Compound & Space group & Functional & Remark & Heat of formation [eV atom⁻¹] \\
\hline
LaCu$_{2}$GaSn intermetallic & P4/nmm & SevenNet-0 (machine-learned potential) & - & -0.5 \\
Na$_{2}$H$_{4}$BO$_{4}$Cl & P4/nmm & r²SCAN & - & -1.7 \\
Pb$_{2}$HgO$_{2}$Cl$_{2}$ & C2/m & MS1 & - & -1.0 \\
Pt$_{2}$NiAl$_{3}$ intermetallic & R3m & HSE06 & - & -0.7 \\
TiV$_{4}$Pt$_{5}$ intermetallic & P4/mmm & HSE06 & doubtful: it includes the strain energy of another functional's geometry & -0.7 \\
Pb$_{2}$CdTe$_{3}$ (lead cadmium telluride) & Immm & HSE06 & doubtful: it includes the strain energy of another functional's geometry & -0.4 \\
CoNi$_{2}$Au$_{3}$Sn$_{6}$ intermetallic & C2/m & LDA & doubtful: it includes the strain energy of another functional's geometry & -0.3 \\
SnPt$_{3}$S$_{8}$ (tin platinum sulfide) & P2/m & LDA & doubtful: it includes the strain energy of another functional's geometry & -0.5 \\
YCuSb$_{2}$ (yttrium copper antimonide) & P4/nmm & r²SCAN+rVV10 & doubtful: it includes the strain energy of another functional's geometry & -0.7 \\
Ba$_{3}$Sr$_{2}$Pd intermetallic & Immm & MS-PBEl & doubtful: it includes the strain energy of another functional's geometry & -0.2 \\
SrSiVBiO8 & P3 & GAM & - & -1.7 \\
GaAlB$_{2}$P$_{4}$ & Cm & PBEsol & - & -0.3 \\